crystal  space group  case  theory  remark  result
Ti-Cu-Al-Pt compound Ti4Cu2AlPt3  Amm2  -  SOGGA11  doubtful: it includes the strain energy of another functional's geometry  enthalpy of mixing ΔH_mix from the I4mm end members Ti2CuAl2 and Ti2CuPt2 -51.04 meV per atom
indium gallium aluminum selenide In2GaAlSe6  C2/c  -  r2SCAN  -  E_form -0.73 eV/atom
vanadium niobium oxide VNbO4  C2/m  (1 1 0) surface plane, 11.0 Å thick film  PBEsol  -  workfunction 4.29 eV
tantalum niobium sulfide Ta3NbS8  R-3m  -  r2SCAN+D3(BJ)  -  mean atomic volume 19.8 Å³ per atom